HSE06 hybrid DFT gives O vacancy with added H near the amorphous ZrO₂/amorphous Al₂O₃ interface (d_int = 0.6 Å (in a-ZrO₂, from interface #1)) (remark: one site in one model; not checked against measurements) a hydrogen binding energy with respect to interstitial H 5.8 Å into amorphous ZrO₂ (positive = bound), Fermi level at the conduction-band minimum of amorphous ZrO₂ of 0.09 eV.